DFT results

Within DFT-PBE, Nb2O5 (P2/m) (remark: doubtful: it includes the strain energy of another functional's geometry) is found to have a ΔE (vs. I4/mmm phase) of -81.51 meV/atom.

Within SevenNet-0+D3(BJ) (machine-learned potential), BaO2 (Pnma) is found to have a ΔE (vs. I4/mmm phase) of 45.06 meV/atom.

Within DFT-PBEsol, SrO2 (I41/amd) is found to have a ΔE (vs. I4/mmm phase) of 784.2 meV/atom.

low cristobalite (SiO2) was studied in non-SCC DFTB (tight binding), where its ΔE (vs. I4/mmm phase) equals -18.50 meV/atom.